r²SCAN predicts that Ca-doped m-HfO2 (P21/c), 3.12 cat% Ca, with 1.56% compensating O vacancies (epitaxial constraint: polar phase (111), biaxial strain -2%, orientation of lowest energy for this phase, 1 SQS, Hf31CaO63) (remark: not checked against measurements; the monoclinic phase is strongly distorted) has a mean static k value at fixed strain of 20.4, a clamped out-of-plane static permittivity, long axis ≈55° and twofold axis ≈55° from the film normal, normal within its acute angle of 19.7, an average high-frequency dielectric constant ε∞ of 4.49, a lowest principal clamped static permittivity ε^S of 14.8, a middle eigenvalue of the static dielectric tensor at fixed strain of 20.1 and a largest principal low-frequency dielectric constant, clamped (fixed strain) of 26.4.
r²SCAN gives an O atom (bonded to 1 Ga and 2 Zn; 3.40 Å from the defect) at interstitial H (charge -1; as H on metal; nearest metals Zn at 1.7 Å, Zn at 1.8 Å, Ga at 3.3 Å, In at 3.5 Å and In at 3.6 Å) in low-density a-InGaZnO4 (ρ = 5.24 g/cm³) (remark: such values missed their lab check; a learned potential made the glass; usually not the lowest form at this charge; includes a lasting rearrangement of the glass) a ¹⁷O QCC (C_Q) of 4.25 MHz and an electric field gradient asymmetry parameter of 0.37.
r²SCAN-D4//ωB97X-D3(BJ) predicts that the gas-phase formation of SiHI2CH2CH3 and ZnH(C2H5) from SiH2I2 and Zn(C2H5)2 via ligand exchange (remark: not checked against measurements) has a H(products) − H(reactants) at 298 K of -41.3 kJ mol⁻¹.
r²SCAN+rVV10 predicts that one Ni atom on free-standing graphene with a single C vacancy, at 4% biaxial tension (where it lands) (remark: this method missed its lab check) has an out-of-plane distance from the center plane of the sheet of 0.79 Å.